First-principles data

1. an O vacancy near the interface of amorphous HfO2 on amorphous In3GaZn2O8, 1.2 Å into the amorphous HfO2 from interface 2, total charge +1, reaction: H in the O vacancy → the vacancy + H on a nearby anion: HISS + transition-state theory with a kT/h prefactor (remark: one path at one site in one model; the products have a lower arrangement; not checked against measurements) decadic logarithm of the ZPVE-corrected rate constant of the reverse reaction in s⁻¹ at 125 °C 8.6, decadic logarithm of the ZPVE-corrected rate constant of the reverse reaction in s⁻¹ at 400 °C 10.6
2. pair of neutral Be and Lu atoms in vacuum, lowest electronic state found, head-on collision, by centre-of-mass energy: scalar-relativistic Hartree-Fock (remark: not checked against measurements) r_min(E = 1 eV) 2.051 angstrom, r_min(E = 3 eV) 1.789 angstrom, r_min(E = 10 eV) 1.392 angstrom, r_min(E = 30 eV) 1.079 angstrom, r_min(E = 100 eV) 0.800 angstrom, r_min(E = 300 eV) 0.574 angstrom
3. a-InGaZnO4 (cooling rate 270 K/ps), Ga atom (with a share of the trapped electrons; neighbours O at 1.81, 1.84, 1.84 and 1.93 Å; nearest metal In at 3.00 Å; 2.29 Å from the defect) at an O vacancy (charge 0; the missing O was bonded to 1 In, 1 Ga and 2 Zn; nearest metals In at 1.6 Å, Zn at 1.8 Å, Ga at 2.3 Å, Zn at 2.8 Å and Ga at 3.4 Å): r²SCAN ΔSCF (remark: not checked against measurements; a learned potential made the glass) gallium 2p core-level binding energy minus its mean value in the film without defects 0.00 eV
4. a free-standing (100) film of 6 cation layers cut from antipolar orthorhombic (Pbca) HfO2, indexed on a 10.0 × 5.2 × 5.0 Å cell, with 2 NH3 taken up on each face per 26 Å² cell: HSE06 on r²SCAN+rVV10 geometries (remark: not checked against measurements; the lowest empty level may be a vacuum state; sensitive to the arrangement of H; the k-mesh can miss a band edge) E_vac − E_CBM averaged over both faces 0.64 eV, calculated VBM–CBM gap (counting any surface states) 4.83 eV
5. the product complex of the gas-phase silylation MoO2(acac)2 + Si2H6 → MoO2(SiH3)(acac) + SiH3OC(CH3)(CHC(CH3)(O)), singlet; acac: acetylacetonate: PW6B95-D3(BJ)//ωB97X-D3(BJ) (remark: not checked against measurements) H − H(separated reactants) at 298 K 2.6 kJ mol⁻¹
6. a single Mo adatom on Cu(111) with Si in a quarter of its top layer: RPBE (remark: the same calculation in r2SCAN+rVV10 missed its lab check on metal adatoms; functionals disagree on its spin; the added element's arrangement is assumed) E_b of the adatom relative to the free atom (negative = bound) -2.294 eV
7. wurtzite GaN co-doped with Mg (16.7% of cation sites) and Si (16.7% of cation sites), (0001) film at -2% biaxial strain, one quasi-random Ga32Mg8Si8N48 cell, single domain: GGA-PBEsol (remark: the same calculation in r2SCAN+rVV10 missed its lab check) d33,f along the film normal 1.65 pm/V
8. reaction 2 TaBr5(g) + 13/2 [AlH(CH3)2]2(g) → Ta2Al(s) + 5 Al(CH3)3(g) + 4 Al(CH3)2Br(g) + 3 Al(CH3)Br2(g) + 13/2 H2(g): CCSD(T) with measured sublimation enthalpies and rev-vdW-DF2's formation energy of the solid 298 K reaction enthalpy -1.32 eV